Calculated properties

tetragonal (P42/nmc) ZrO2 with uncompensated vacancies on 1.56% of the O sites, clamped to the polar phase's (111) plane at -2% biaxial strain, in its own lowest orientation, Zr32O63 cell; r2SCAN (remark: the same calculation in r2SCAN+rVV10 missed its lab check); average low-frequency dielectric constant at constant strain: 52.2; clamped out-of-plane static dielectric constant, with the fourfold axis tilted about 55° from the normal: 73.7; ε_min^S (static, smallest principal value): 17.8; intermediate principal component of the static permittivity tensor (clamped): 42.9; largest principal low-frequency dielectric constant, clamped (fixed strain): 95.9
rutile-type TiO2 with 4 Hf substituted for Ti per 8 formula units, one quasirandom supercell at zero stress, space group Cm, ideal rutile setting a ≤ b, single-domain response at constant strain and 0 K; LDA (remark: the same calculation in r2SCAN+rVV10 missed its lab check; the cell is polar, so this may be a frozen ferroelectric's response; undoped rutile TiO2 comes out much too soft); average static dielectric constant: 66.0; static k-value in the a direction: 51.7; zero-frequency dielectric constant for E ∥ b: 51.7; static permittivity parallel to the c axis: 94.5
Y-doped monoclinic ZrO2 (P21/c) with Y on 12.5% of cation sites and charge-compensating vacancies on 3.12% of O sites, coherent with the (001) plane of the polar phase at +2% biaxial strain, in its own most stable orientation, one SQS supercell (Zr28Y4O62); LDA (remark: not checked against measurements); average low-frequency dielectric constant at constant strain: 19.0; low-frequency clamped dielectric constant normal to the film, long and twofold axes in-plane: 21.1; ⟨ε_∞⟩: 5.09; ε_min^S (static, smallest principal value): 16.6; intermediate principal component of the static permittivity tensor (clamped): 19.2; largest principal low-frequency dielectric constant, clamped (fixed strain): 21.1
P21/c monoclinic HfO2 doped with Zr on 25% of cation sites, dopants filling adjacent cation planes in turn, planes normal to b of the polar phase, Hf24Zr8O64 supercell, zero stress; LDA; average low-frequency dielectric constant at constant strain: 18.0; ε_min^S (static, smallest principal value): 14.6; intermediate principal component of the static permittivity tensor (clamped): 18.6; largest principal low-frequency dielectric constant, clamped (fixed strain): 20.6
Ca-doped monoclinic Hf0.5Zr0.5O2 (P21/c) with 3.12% of cation sites doped, charge-compensating O vacancies on 1.56% of O sites and uncompensated O vacancies on a further 3.12%, fully relaxed Zr16Hf15CaO61 supercell, one special quasi-random structure; r2SCAN (remark: not checked against measurements); average low-frequency dielectric constant at constant strain: 19.6; ⟨ε_∞⟩: 5.19; ε_min^S (static, smallest principal value): 16.1; intermediate principal component of the static permittivity tensor (clamped): 20.2; largest principal low-frequency dielectric constant, clamped (fixed strain): 22.6
tetragonal (P42/nmc) ZrO2 with Al on 6.25% of the cation sites and compensating vacancies on 1.56% of the O sites, clamped to the polar phase's (111) plane at +1% biaxial strain, in its own lowest orientation, one quasi-random Zr30Al2O63 cell; PBEsol (remark: the same calculation in r2SCAN+rVV10 missed its lab check; the tetragonal cell is distorted, and is tetragonal only on average); average low-frequency dielectric constant at constant strain: 45.8; clamped out-of-plane static dielectric constant, with the fourfold axis tilted about 55° from the normal: 38.8; ε_min^S (static, smallest principal value): 21.2; intermediate principal component of the static permittivity tensor (clamped): 49.3; largest principal low-frequency dielectric constant, clamped (fixed strain): 66.8
Ag-doped monoclinic ZrO2 (P21/c) with Ag on 6.25% of cation sites and charge-compensating vacancies on 4.69% of O sites, fully relaxed Zr30Ag2O61 supercell, one special quasi-random structure; LDA; average low-frequency dielectric constant at constant strain: 18.8; ε_min^S (static, smallest principal value): 16.0; intermediate principal component of the static permittivity tensor (clamped): 19.6; largest principal low-frequency dielectric constant, clamped (fixed strain): 20.7
m-phase Hf0.5Zr0.5O2 (P21/c) containing yttrium at 6.25% and tantalum at 6.25% of all cations, fully relaxed Hf14Zr14Y2Ta2O64 supercell, one special quasi-random structure; LDA; average low-frequency dielectric constant at constant strain: 18.9; ε_min^S (static, smallest principal value): 15.3; intermediate principal component of the static permittivity tensor (clamped): 19.7; largest principal low-frequency dielectric constant, clamped (fixed strain): 21.6